First-principles data

MgZn3O4 in Amm2 | PBE | atomic volume 12.9 A^3/atom
PtPd5Si3 in Amm2, (010) surface, 16.8 Å film | PET-OMat-S (machine-learned potential) | surface energy γ 1.36 J/m2
AlIn3N4 in Pm-3m | PBE (remark: doubtful: the cell and its end members may not have kept one structure) | mixing enthalpy with respect to Fm-3m AlN and Fm-3m InN 192.6 meV atom⁻¹
Mo3TeSe5, 2D sheet | PBE0@PBE (remark: doubtful) | E_vac − E_VBM 5.54 eV
CoNiSi4 in Pmmn, neutral Si-on-Ni antisite defect (Si_Ni), supercell of 24 atoms | LDA | density of states within about 0.4 eV of the Fermi energy 0.286 states/eV per atom
fluorite-type CoSi2 in Fm-3m, (111) surface, 9.2 Å film | WC (remark: doubtful: it includes the strain energy of another functional's geometry) | surface energy γ 1.72 J/m2
PtNiGe2, slab cut parallel to the (010) plane, thickness: approx. 11 Å, indexing: ordered cell, substitution: Al for outermost Ge | r2SCAN+SOC (remark: doubtful) | density of states within about 0.2 eV of the Fermi energy 0.410 states/eV per atom
Co2Ni2SiGe in Pm | PBE | density of states within about 0.4 eV of the Fermi energy 0.790 states/eV per atom | spin polarization near EF -11.34 % | maximum spin magnetic moment on a single atom 0.294 μ_B
caesium triiodide (CsI3) in Pnma, (001) facet, film thickness 10.1 Å | PBE | electron affinity 4.06 eV
In2PAs in R3m, (11-20) surface, 4.3 Å film | PBE+D4 (remark: doubtful: it includes the strain energy of another functional's geometry) | surface energy γ 0.59 J/m2
diamond (carbon), (110) facet, H-capped slab of thickness 3.8 Å | LDA | E_vac − E_VBM 4.06 eV
In3GaAs4 in R3m, substitutional Al on the Ga site (Al_Ga), 1 in every 4 substituted | r2SCAN | ΔE_sub -0.36 eV
Cu2PbGeS4 in I-4, substitutional Pt on the Cu site (Pt_Cu) (site 2 of 2), 25% Pt-doped, at a (001) biaxial strain of -1.2% (ordered structure's axes) | PBEsol | unit-cell parameter a 5.414 angstrom | unit-cell edge length c 11.22 angstrom | ⟨dNN⟩ (dopant site, 4-fold coordination) 2.453 angstrom | relative change in volume per atom -2.239 %
nickel monoarsenide (NiAs) in Cmc21 | PET-OMat-S (machine-learned potential) (remark: doubtful) | heat of formation -0.28 eV atom⁻¹; vs observed: NiAs (hexagonal, P63/mmc): formation enthalpy -72 kJ/mol (298 K)
LaYNb2O8 in C2 | SevenNet-0 (machine-learned potential) | elastic Debye temperature θD 365.4 K
SnGeO4 in Pmn21, neutral Ge vacancy defect (Vac_Ge), supercell of 24 atoms | PBEsol | cell spin magnetic moment 3.999 μ_B | maximum spin magnetic moment on a single atom 0.604 μ_B
SnPtS2Se2 in P3m1, neutral Se-on-Pt antisite defect (Se_Pt), 24-atom cell, μi = μi(pure element) | vdW-DF-cx (remark: doubtful: it includes the strain energy of another functional's geometry) | formation energy 1.57 eV
MgSnSSe in R3m, (11-20) facet, film thickness 5.9 Å | HSEsol | theoretical min. direct gap 2.576 eV
CuScAsCl in R3m, 2D sheet, 1-layer slab | LDA (remark: doubtful) | cleaving energy 0.22 J/m2
RbLuO2 in R-3m, neutral H interstitial defect (H_i), supercell of 28 atoms | r2SCAN | cell spin magnetic moment 1 μ_B | maximum spin magnetic moment on a single atom 0.076 μ_B
NbW2 in I4/mmm, (100) facet, film thickness 6.4 Å | PBE | surface energy γ 3.47 J/m2
RhCo2 in P-3m1, (11-20) facet, film thickness 3.9 Å | PBE | surface energy γ 2.24 J/m2
Ni5AgIn6 in Pmmm, substitutional Cd on the In site (Cd_In) (next to 2 Ag and 4 Ni), Cd doping level: 16.7% | revTPSS | density of states within about 0.4 eV of the Fermi energy 0.541 states/eV per atom
TaC in F-43m, neutral F interstitial, 32-atom cell | PBE | displacement d_max of the most displaced host atom 0.083 angstrom